| Formula | Space group | System | Method | Result |
|---|---|---|---|---|
| WC | P-6m2 | free-standing 0.6 nm diameter [2-1-10] nanowire, 8 atoms per repeat, as W4C4 | r2SCAN meta-GGA | bond deficit of the ideal cut normalised to the bulk bond count (r$_{cut}$ = 2.64 Å) 33 %; proportion of under-coordinated atoms in the unrelaxed, as-cut geometry 88 % |
| TaN (tantalum(III) nitride) | P$\bar{6}$m2, #187 | freestanding [2$\bar{1}$$\bar{1}$0]-oriented nanowire, 0.75 nm in diameter,, 12 atoms per repeat, as Ta6N6 | r2SCAN meta-GGA | bond deficit of the ideal cut normalised to the bulk bond count (r$_{cut}$ = 2.67 Å) 31 %; proportion of under-coordinated atoms in the unrelaxed, as-cut geometry 75 % |
| Au (gold) | Fm$\bar{3}$m, #225 | freestanding [100]-oriented nanowire, 0.87 nm in diameter,, 14 atoms per repeat | r2SCAN meta-GGA | bond deficit of the ideal cut normalised to the bulk bond count (r$_{cut}$ = 3.5 Å) 33 %; proportion of under-coordinated atoms in the unrelaxed, as-cut geometry 86 % |
| IrAl | Pm$\bar{3}$m, #221 | freestanding [100]-oriented nanowire, 0.83 nm in diameter,, 12 atoms per repeat, as Al6Ir6 | r2SCAN meta-GGA | bond deficit of the ideal cut normalised to the bulk bond count (r$_{cut}$ = 3.11 Å) 31 %; proportion of under-coordinated atoms in the unrelaxed, as-cut geometry 83 % |
| IrSi (iridium monosilicide) | Pnma, #62 | freestanding [100]-oriented nanowire, 0.62 nm in diameter,, 12 atoms per repeat, as Ir6Si6 | r2SCAN meta-GGA | bond deficit of the ideal cut normalised to the bulk bond count (r$_{cut}$ = 2.89 Å) 33 %; proportion of under-coordinated atoms in the unrelaxed, as-cut geometry 92 % |
| RuAl | Pm-3m | free-standing 0.58 nm diameter [100] nanowire, 6 atoms per repeat, as Al3Ru3 | r2SCAN meta-GGA | bond deficit of the ideal cut normalised to the bulk bond count (r$_{cut}$ = 3.1 Å) 43 %; proportion of under-coordinated atoms in the unrelaxed, as-cut geometry 100 % |
| Al$_3$Sc (scandium trialuminide) | Pm$\bar{3}$m, #221 | freestanding [111]-oriented nanowire, 0.46 nm in diameter,, 7 atoms per repeat, as Al5Sc2 | r2SCAN meta-GGA | bond deficit of the ideal cut normalised to the bulk bond count (r$_{cut}$ = 3.47 Å) 57 %; proportion of under-coordinated atoms in the unrelaxed, as-cut geometry 100 % |
| TaP (tantalum monophosphide) | I4$_1$md, #109 | freestanding [110]-oriented nanowire, 0.77 nm in diameter,, 14 atoms per repeat, as Ta7P7 | r2SCAN meta-GGA | bond deficit of the ideal cut normalised to the bulk bond count (r$_{cut}$ = 3.03 Å) 29 %; proportion of under-coordinated atoms in the unrelaxed, as-cut geometry 86 % |
| RhAl (rhodium aluminide) | Pm$\bar{3}$m, #221 | freestanding [110]-oriented nanowire, 0.57 nm in diameter,, 8 atoms per repeat, as Al4Rh4 | r2SCAN meta-GGA | bond deficit of the ideal cut normalised to the bulk bond count (r$_{cut}$ = 3.09 Å) 46 %; proportion of under-coordinated atoms in the unrelaxed, as-cut geometry 100 % |
| TiAl (titanium monoaluminide) | P4/mmm, #123 | freestanding [110]-oriented nanowire, 0.6 nm in diameter,, indices of the four-atom cell, 5 atoms per repeat, as Al3Ti2 | r2SCAN meta-GGA | bond deficit of the ideal cut normalised to the bulk bond count (r$_{cut}$ = 3.37 Å) 43 %; proportion of under-coordinated atoms in the unrelaxed, as-cut geometry 100 % |
| Co (cobalt metal) | P6$_3$/mmc, #194 | freestanding [10$\bar{1}$0]-oriented nanowire, 0.93 nm in diameter,, 28 atoms per repeat | DFT (PBEsol) | bond deficit of the ideal cut normalised to the bulk bond count (r$_{cut}$ = 2.92 Å) 25 %; proportion of under-coordinated atoms in the unrelaxed, as-cut geometry 71 % |
| TiSi (titanium monosilicide) | Pnma, #62 | freestanding [100]-oriented nanowire, 0.59 nm in diameter,, 12 atoms per repeat, as Ti6Si6 | r2SCAN meta-GGA | bond deficit of the ideal cut normalised to the bulk bond count (r$_{cut}$ = 3.08 Å) 44 %; proportion of under-coordinated atoms in the unrelaxed, as-cut geometry 100 % |
| Ru | P63/mmc | free-standing 0.8 nm diameter [0001] nanowire, 16 atoms per repeat | r2SCAN meta-GGA | bond deficit of the ideal cut normalised to the bulk bond count (r$_{cut}$ = 3.17 Å) 31 %; proportion of under-coordinated atoms in the unrelaxed, as-cut geometry 88 % |
| Pt (platinum) | Fm$\bar{3}$m, #225 | freestanding [100]-oriented nanowire, 1.01 nm in diameter,, 21 atoms per repeat | DFT (PBEsol) | bond deficit of the ideal cut normalised to the bulk bond count (r$_{cut}$ = 3.32 Å) 27 %; proportion of under-coordinated atoms in the unrelaxed, as-cut geometry 76 % |
| RhSi (rhodium monosilicide) | P2$_1$3, #198 | freestanding [111]-oriented nanowire, 0.64 nm in diameter,, 20 atoms per repeat, as Rh10Si10 | r2SCAN meta-GGA | bond deficit of the ideal cut normalised to the bulk bond count (r$_{cut}$ = 2.98 Å) 39 %; proportion of under-coordinated atoms in the unrelaxed, as-cut geometry 90 % |
| PtAl | P2$_1$3, #198 | freestanding [100]-oriented nanowire, 1.58 nm in diameter,, 66 atoms per repeat, as Al33Pt33 | r2SCAN meta-GGA | bond deficit of the ideal cut normalised to the bulk bond count (r$_{cut}$ = 3.12 Å) 17 %; proportion of under-coordinated atoms in the unrelaxed, as-cut geometry 55 % |
| MoSi2 | I4/mmm | free-standing 1.28 nm diameter [001] nanowire, 75 atoms per repeat, as Mo25Si50 | r2SCAN meta-GGA | bond deficit of the ideal cut normalised to the bulk bond count (r$_{cut}$ = 3.13 Å) 16 %; proportion of under-coordinated atoms in the unrelaxed, as-cut geometry 64 % |
| Mo (molybdenum) | Im$\bar{3}$m, #229 | freestanding [100]-oriented nanowire, 1.69 nm in diameter,, 45 atoms per repeat | r2SCAN meta-GGA | bond deficit of the ideal cut normalised to the bulk bond count (r$_{cut}$ = 3.28 Å) 16 %; proportion of under-coordinated atoms in the unrelaxed, as-cut geometry 53 % |
| Pd2Si | P-62m | free-standing 0.47 nm diameter [2-1-10] nanowire, 8 atoms per repeat, as Pd5Si3 | r2SCAN meta-GGA | bond deficit of the ideal cut normalised to the bulk bond count (r$_{cut}$ = 3.06 Å) 51 %; proportion of under-coordinated atoms in the unrelaxed, as-cut geometry 100 % |
| NiAl | Pm-3m | free-standing 1.71 nm diameter [100] nanowire, 56 atoms per repeat, as Al28Ni28 | r2SCAN meta-GGA | bond deficit of the ideal cut normalised to the bulk bond count (r$_{cut}$ = 2.97 Å) 14 %; proportion of under-coordinated atoms in the unrelaxed, as-cut geometry 50 % |
| TiN (titanium(III) nitride) | Fm$\bar{3}$m, #225 | freestanding [100]-oriented nanowire, 0.83 nm in diameter,, 24 atoms per repeat, as Ti12N12 | r2SCAN meta-GGA | bond deficit of the ideal cut normalised to the bulk bond count (r$_{cut}$ = 2.54 Å) 19 %; proportion of under-coordinated atoms in the unrelaxed, as-cut geometry 83 % |
| Rh (elemental rhodium) | Fm$\bar{3}$m, #225 | freestanding [100]-oriented nanowire, 0.64 nm in diameter,, 9 atoms per repeat | r2SCAN meta-GGA | bond deficit of the ideal cut normalised to the bulk bond count (r$_{cut}$ = 3.23 Å) 41 %; proportion of under-coordinated atoms in the unrelaxed, as-cut geometry 89 % |
| VSi$_2$ (vanadium disilicide) | P6$_2$22, #180 | freestanding [2$\bar{1}$$\bar{1}$0]-oriented nanowire, 0.79 nm in diameter,, 18 atoms per repeat, as V6Si12 | r2SCAN meta-GGA | bond deficit of the ideal cut normalised to the bulk bond count (r$_{cut}$ = 2.99 Å) 33 %; proportion of under-coordinated atoms in the unrelaxed, as-cut geometry 78 % |
| Mo$_3$Si (trimolybdenum silicide) | Pm$\bar{3}$n, #223 | freestanding [111]-oriented nanowire, 0.42 nm in diameter,, 8 atoms per repeat, as Mo6Si2 | r2SCAN meta-GGA | bond deficit of the ideal cut normalised to the bulk bond count (r$_{cut}$ = 3.28 Å) 63 %; proportion of under-coordinated atoms in the unrelaxed, as-cut geometry 100 % |
| Ta | Im-3m | free-standing 0.44 nm diameter [110] nanowire, 4 atoms per repeat | r2SCAN meta-GGA | bond deficit of the ideal cut normalised to the bulk bond count (r$_{cut}$ = 3.44 Å) 64 %; proportion of under-coordinated atoms in the unrelaxed, as-cut geometry 100 % |
| Os (osmium) | P6$_3$/mmc, #194 | freestanding [0001]-oriented nanowire, 1 nm in diameter,, 24 atoms per repeat | r2SCAN meta-GGA | bond deficit of the ideal cut normalised to the bulk bond count (r$_{cut}$ = 3.21 Å) 25 %; proportion of under-coordinated atoms in the unrelaxed, as-cut geometry 75 % |
| NiSi (nickel monosilicide) | Pnma, #62 | freestanding [001]-oriented nanowire, 0.57 nm in diameter,, 12 atoms per repeat, as Ni6Si6 | r2SCAN meta-GGA | bond deficit of the ideal cut normalised to the bulk bond count (r$_{cut}$ = 2.72 Å) 41 %; proportion of under-coordinated atoms in the unrelaxed, as-cut geometry 100 % |
| TaAs (tantalum monoarsenide) | I4$_1$md, #109 | freestanding [110]-oriented nanowire, 1.28 nm in diameter,, 36 atoms per repeat, as Ta18As18 | r2SCAN meta-GGA | bond deficit of the ideal cut normalised to the bulk bond count (r$_{cut}$ = 3.13 Å) 18 %; proportion of under-coordinated atoms in the unrelaxed, as-cut geometry 56 % |
| CoSi$_2$ (cobalt disilicide) | Fm$\bar{3}$m, #225 | freestanding [100]-oriented nanowire, 1.04 nm in diameter,, 36 atoms per repeat, as Co12Si24 | r2SCAN meta-GGA | bond deficit of the ideal cut normalised to the bulk bond count (r$_{cut}$ = 2.76 Å) 21 %; proportion of under-coordinated atoms in the unrelaxed, as-cut geometry 64 % |
| CoAl | Pm-3m | free-standing 1.06 nm diameter [111] nanowire, 38 atoms per repeat, as Al19Co19 | DFT (PBEsol) | bond deficit of the ideal cut normalised to the bulk bond count (r$_{cut}$ = 2.93 Å) 23 %; proportion of under-coordinated atoms in the unrelaxed, as-cut geometry 63 % |
| Mo$_3$Al | Pm$\bar{3}$n, #223 | freestanding [100]-oriented nanowire, 0.48 nm in diameter,, 6 atoms per repeat, as Al2Mo4 | r2SCAN meta-GGA | bond deficit of the ideal cut normalised to the bulk bond count (r$_{cut}$ = 3.32 Å) 55 %; proportion of under-coordinated atoms in the unrelaxed, as-cut geometry 100 % |
| Nb (columbium) | Im$\bar{3}$m, #229 | freestanding [111]-oriented nanowire, 0.57 nm in diameter,, 4 atoms per repeat | r2SCAN meta-GGA | bond deficit of the ideal cut normalised to the bulk bond count (r$_{cut}$ = 3.45 Å) 50 %; proportion of under-coordinated atoms in the unrelaxed, as-cut geometry 100 % |